Computed values

the gas-phase dissociative electron attachment e⁻ + SiMe(OH)3 → Si(OH)3 + CH3⁻ by B2GP-PLYP-D3(BJ)//ωB97X-D3(BJ) (remark: not checked against measurements) → reaction threshold energy from thermochemistry at 0 K 4.10 eV
(10-10)-plane 180° domain wall of wz-Al0.833Y0.083B0.083N, IDB* (zigzag) domain wall, one random supercell of 216 sites, no configurational averaging by r²SCAN+rVV10 → avg. Al bond length, mid-domain 1.898 Å, avg. Y bond length, mid-domain 2.218 Å, avg. B bond length, mid-domain 1.583 Å, mean Al bond length at the domain wall 1.891 Å, mean Y bond length at the domain wall 2.258 Å, mean B bond length at the domain wall 1.524 Å
one added water molecule (whole or as two hydroxyls) in amorphous Ga-Zn oxide (Ga:Zn = 1:5), at a site beside a void where it rests at charge 0 as two hydroxyls, with O bonded to Zn at 2.01 Å, Zn at 2.05 Å, Zn at 2.09 Å, and O bonded to Ga at 1.94 Å, Zn at 2.07 Å, Zn at 2.12 Å, Fermi level at the conduction band minimum, against water vapour by DD-PBE0 (remark: a learned potential made the glass; not checked against measurements, and a related check on crystals missed; without dispersion; one site in one model; includes a lasting rearrangement of the glass) → defect formation energy, q = 0 -1.12 eV
amorphous HfO2 with 6.7×10¹⁴ OH/cm², (cyclopentadienyl)tris(dimethylamido)hafnium adsorbed on a full inhibitor layer of bis(dimethylamino)dimethylsilane (bound by SiMe2(NMe2)2 + H* → SiC4H12N* + C2H7N; 1.7 per nm²), less one molecule per cell,, 1.19 nm² surface unit cell by transition-state theory on ωB97M-V//r²SCAN+rVV10 (remark: not checked against measurements; one patch of a glass that a learned potential made; with estimated vibrations) → activation energy for molecular desorption from the Arrhenius equation at 250 °C 1.47 eV, log10 of the molecular desorption rate constant in s⁻¹ at 150 °C 1.6, log10 of the molecular desorption rate constant in s⁻¹ at 250 °C 4.9, log10 of the molecular desorption rate constant in s⁻¹ at 350 °C 7.2
bare (0001) face of ruthenium, (cyclopentadienyl)tris(dimethylamido)hafnium adsorbed on a full inhibitor layer of butylphosphonic acid (bound by BuPO3H2 → PC4H10O3* + ½ H2; 5.7 per nm²), 1.57 nm² surface unit cell by transition-state theory on rev-vdW-DF2//r²SCAN+rVV10 (remark: not checked against measurements; the reference layer relaxed to a lower form; with estimated vibrations) → log10 of the molecular desorption rate constant in s⁻¹ at 150 °C 12.4
bare, unpassivated (100) TiN, surface Ti atom (bonded to 5 N, and to N of the adsorbate; 0.1 Å below the adsorbate-free surface's top heavy atom) beside intact adsorbed NH3, coverage 0.86 × 10¹⁴ cm⁻² by PBEsol ΔSCF on r²SCAN+rVV10 geometries (remark: its lab check passed, but had no case like this; its calibration, in a metal, may not carry over) → Ti 2p3/2 binding energy (referenced to the Fermi level, calibrated to one measured line) 454.87 eV
decomposition of adsorbed MoOI2 to adsorbed MoOI and adsorbed I on the silicon-terminated (10-11) face of hexagonal MoSi2 by RPBE//rev-vdW-DF2 (remark: this method puts whole depositions too far uphill; the surface itself rearranges) → ΔE_rxn (species adsorbed separately) 0.08 eV
the reaction Ta(N(CH3)2)* + H* → Ta* + HN(CH3)2* on Al-terminated Al3Ta(110) by rev-vdW-DF2 (remark: this method puts whole depositions too far uphill) → ΔE_rxn (species adsorbed separately) 0.38 eV
Al (aluminium) [Fm-3m], type A step (close-packed edge, {100}-type riser) between (111) terraces, unreconstructed monatomic step, vicinal (112) surface, terrace width 6.6 Å, Al atom with coordination number 7 (cutoff 3.41 Å) by DFT-PBEsol → displacement Δz from the ideal bulk site along the outward normal of the vicinal surface -0.07 Å, average bond length change relative to bulk -1.1 %
HF/CoSi(100) with mixed Co/Si termination by optB88-vdW//rev-vdW-DF2 (remark: the same calculation in rev-vdW-DF2 missed its lab check) → adsorbate binding energy (negative = attractive) -0.28 eV
IrIn3 [P42/mnm], r²SCAN geometry by DFT-r2SCAN → resistivity–mean free path product for transport along a, constant-λ approximation 55.6 ×10⁻¹⁶ Ω m², resistivity–mean free path product for transport along c, constant-λ approximation 42.3 ×10⁻¹⁶ Ω m², ρ·λ (constant-MFP model, with ρ taken as 3/Tr σ) 50.3 ×10⁻¹⁶ Ω m²
wurtzite ZnO with Mg on 16.7% of the cation sites, (0001) film at -3% biaxial strain, one quasi-random Zn40Mg8O48 cell, uniform polarization reversal through the layered hexagonal structure by DFT-r2SCAN → spontaneous polarization Ps (half the switched charge along c) 96.7 μC/cm2
adlayer of TaCp on Si-terminated TaSi2(10-12), 1.53 nm² surface supercell by RPBE//rev-vdW-DF2 (remark: not checked against measurements) → ΔEf per adsorbate at 0.7 nm^-2 vs. Ta(s), CH4(g), H2(g), mean 4.71 eV, ΔEf per adsorbate at 1.3 nm^-2 vs. Ta(s), CH4(g), H2(g), mean 4.84 eV
gas-phase reaction SiH3OC(CF3)(CHC(CF3)(O)) → Hhfac + SiH2, Hhfac: hexafluoroacetylacetone (enol) by CCSD(T)//PBE0-D3(BJ) (remark: not checked against measurements) → ΔrH(298 K) 278.1 kJ/mol
RuH2(PF3)3* → RuH2(PF3)2* + PF3* on Al-terminated RuAl(100) by r²SCAN+rVV10//rev-vdW-DF2 (remark: the same calculation in rev-vdW-DF2 missed its lab check) → forward barrier Ea,fwd, referenced to the adsorbed reactant 0.42 eV
the gas-phase ion-pair formation e⁻ + MgCl(NHMe) → Mg(NHMe)⁺ + Cl⁻ + e⁻ by PBE0-D3(BJ)//ωB97X-D3(BJ) (remark: not checked against measurements) → reaction threshold energy from thermochemistry at 0 K 8.30 eV
In-Ga-Zn oxide (amorphous, 4:1:1 metal atomic ratio), O atom (neighbours Ga at 1.91 Å (which has 3 O), In at 2.20 Å (6 O), In at 2.22 Å (5 O), In at 2.31 Å (6 O); 2.61 Å from the defect) at an O vacancy holding one H (charge -1; as H on metal; the missing O was bonded to 2 In and 1 Ga; nearest metals In at 1.7 Å, In at 1.8 Å, In at 2.1 Å, In at 3.0 Å and In at 3.6 Å) by r²SCAN ΔSCF (remark: not checked against measurements; a learned potential made the glass; it may ionize in a larger cell; metals trap two of the electrons, and in HSE06 such forms are almost never as stable as charge +1; without the cell's charged background, about 0.2 eV higher per unit of positive charge) → EB(O 1s) − ⟨EB(O 1s, defect-free film)⟩ 0.13 eV
β-Si3N4(0001) with 6.0 × 10¹⁴ cm⁻² OH and 6.0 × 10¹⁴ cm⁻² NH, reaction O-H* + MoF6 → O-MoF5* + HF, 1.50 nm² supercell, gas pressure 10 Pa by transition-state theory on rev-vdW-DF2//r²SCAN+rVV10 (remark: this method missed its lab check on sticking probabilities; the slab has a lower form) → log10 of the reverse rate constant in s⁻¹ at 250 °C 5.0, log10 of the fraction of impinging molecules that react at 250 °C -9.8
reaction Pt(CH2CHCH2)2(g) + SiH3CH3(g) → PtSi(s) + CH3CHCH2(g) + C2H4(g) + C2H2(g) + 2 H2(g) by RPBE//rev-vdW-DF2 (remark: this method missed its lab check, putting depositions too far uphill) → electronic energy of reaction 0.60 eV, reaction free energy ΔG(T = 200 °C, pi = 1 bar for each gas) -1.64 eV, reaction free energy ΔG(T = 300 °C, pi = 1 bar for each gas) -2.06 eV, reaction free energy ΔG(T = 400 °C, pi = 1 bar for each gas) -2.47 eV
gas-phase dissociation MoO2MeCl → MoO2Me + Cl by B2GP-PLYP-D3(BJ)//ωB97X-D3(BJ) (remark: not checked against measurements) → bond cleavage energy at 0 K 4.65 eV
MgO [Fm-3m], Sn on Mg's site, neutral, 1e20 defects/cm³ by HSE06 (partly with r²SCAN force constants) + T-matrix and Boltzmann transport (remark: the same calculation in r2SCAN missed its lab check) → phonon thermal conductivity at 300 K with the defect's mass mismatch but unchanged force constants 44.3 W/(m·K), lattice thermal conductivity κL at 300 K including only the force-constant perturbation of the defect 40.9 W/(m·K)
bare (0001) face of cobalt, reaction AlMe2(OiPr) → AlCH3* + CH3* + C3H7O* (in which further bonds part too; AlMe2(OiPr) = isopropoxodimethylaluminium), 0.84 nm² surface unit cell by optB88-vdW//r²SCAN+rVV10 (remark: not checked against measurements; other bonds change too) → final-state energy with products adsorbed, relative to reactants at infinite separation -1.66 eV
wurtzite GaN with In on 33.3% of the cation sites, (0001) film at +1% biaxial strain, one quasi-random Ga32In16N48 cell, single domain by DFT-PBEsol (remark: not checked against measurements) → C11 274 GPa, C12 107 GPa, C13 90 GPa, C33 294 GPa, C44 74 GPa
non-crystalline In-Zn oxide of metal composition In:Zn = 1:1, In atom (with a share of the trapped electrons; neighbours O at 2.16, 2.21 and 2.26 Å; nearest metal Zn at 2.74 Å; 2.02 Å from the defect) at an O vacancy (charge 0; the missing O was bonded to 3 In and 1 Zn; nearest metals Zn at 1.8 Å, In at 2.0 Å, In at 2.5 Å, In at 2.7 Å and Zn at 2.8 Å) by LAK ΔSCF on r²SCAN geometries (remark: not checked against measurements; a learned potential made the glass) → EB(In 3d) − ⟨EB(In 3d, defect-free film)⟩ -0.33 eV